Computed values

Task: estimate the r²SCAN result for an O vacancy in amorphous In-Al-Zn oxide (In:Al:Zn = 3:1:2) (24 sampled sites that can trap electrons, Fermi level at the conduction band minimum) (remark: a learned potential made the glass; not checked against measurements).
Answer: fraction of sites with stable charge state +2 92 % and fraction of sites with stable charge state 0 8 %